Calculated properties

diamond (C), substitutional chromium dopant (Cr_C), charge -1, spin 1/2, about D2d symmetry, nucleus: C with 3 C at 1.50 Å and 1 Cr at 1.78 Å, 1.78 Å from the atom with the most spin, mean of 4 alike by r²SCAN on HSE06 geometries (remark: in a test radical the isotropic part was over 25% off the all-electron value) -> isotropic ¹³C hyperfine coupling a -16.2 MHz, axial ¹³C hyperfine coupling b (A∥ = a + 2b) 0.80 MHz